DFT results

- Cd4MnSe4Te (space group I-4): PBEsol+DMFT largest lasting moment of a d shell in the paramagnet 4.831 μB, largest instantaneous moment of a d shell 4.848 μB
- potassium manganese chloride (KMnCl3) (space group P4/mbm), (100) surface, t_film = 10.3 Å: PBEsol+DMFT (remark: not the ground state) largest lasting moment of a d shell in the paramagnet 4.872 μB, largest instantaneous moment of a d shell 4.885 μB